Calculated properties

When a 2D form of ScSbSe3 (biaxially strained in plane by +0.8%) is calculated with DFT-HSE06 (remark: doubtful), the E_vac − E_CBM is 5.05 eV. We ran mBEEF on SnWS2Se2 in C2/m and found that its electronic density of states near the Fermi level (within about 0.2 eV) is 0.376 states/eV per atom. We ran DFT-HSE06 on Sc6AsP2Sb3 in C2/m (under biaxial strain of -1.5% in the (010) plane) and found that its calculated bandgap energy is 0.00 eV. When CrTi2HfN4 in R3m (pressure: 4 GPa) is calculated with DFT-PBEsol, the net magnetization is 0.25 μB/atom.